First-principles data

Compound & Case & Theory & Remark & Reaction enthalpy at 298 K [eV] \\
\hline
reaction Ni(EtCp)2(g) + 2 SiH2I2(g) → NiSi2(s) + 2 cyclo[C(CHCH3)CHCHCHCH](g) + 3 H2(g) + 2 I2(g) & - & ωB97M(2) with measured sublimation enthalpies and rev-vdW-DF2's formation energy of the solid & the same calculation in ωB97M-V missed its lab check & 4.06 \\
reaction Co(acac)3(g) + 2 SiH2I2(g) → CoSi2(s) + 3 CH3CCH(g) + 6 CO(g) + 9/2 H2(g) + 4 HI(g) & acac: acetylacetonate & ωB97M-V with measured sublimation enthalpies and rev-vdW-DF2's formation energy of the solid & this method missed its lab check & 11.97 \\
reaction 5 Ti(CH3)2Cp2(g) + 3 SiH3CH3(g) → Ti5Si3(s) + 10 CpH(g) + 13/2 C2H4(g) + 6 H2(g) & - & CCSD(T) with measured sublimation enthalpies and rev-vdW-DF2's formation energy of the solid & - & 10.08 \\
reaction Ni(acac)2(g) + 5 Al(CH3)3(g) + 2 H2(g) → NiAl3(s) + 2 AlH2(acac)(g) + 15 CH3(g) & acac: acetylacetonate & ωB97M-V with measured sublimation enthalpies and rev-vdW-DF2's formation energy of the solid & this method missed its lab check & 21.61 \\
the reaction Ti(N(CH3)2)4(g) + 6 Al(CH3)2Cl(g) + 5/2 H2(g) → Al3Ti(s) + 3 Al(CH3)Cl2(g) + 4 CH3NCH2(g) + 9 CH4(g) & - & ωB97M(2) with measured sublimation enthalpies and rev-vdW-DF2's formation energy of the solid & the same calculation in ωB97M-V missed its lab check & -0.46 \\
reaction Ru(C6H6)(chd)(g) + Al(C2H5)3(g) → RuAl(s) + 2 C6H6(g) + 3 C2H4(g) + 5/2 H2(g) & chd: 1,3-cyclohexadiene & ωB97M-V with measured sublimation enthalpies and rev-vdW-DF2's formation energy of the solid & this method missed its lab check & -0.15 \\
reaction MoO2(acac)2(g) + 6 SiH4(g) → Mo(s) + 10/3 CH3CCH(g) + 6 SiO(g) + 37/3 H2(g) & acac: acetylacetonate & ωB97M(2) with measured sublimation enthalpies & the same calculation in ωB97M-V missed its lab check & 11.94 \\
reaction Pt(MeCp)(CH3)3(g) + CH3CH(CH3)OH(g) → Pt(s) + cyclo[C(CH2)CHCHCHCH](g) + CH3C(CH3)O(g) + 3 CH4(g) & - & CCSD(T) with measured sublimation enthalpies & - & -1.43 \\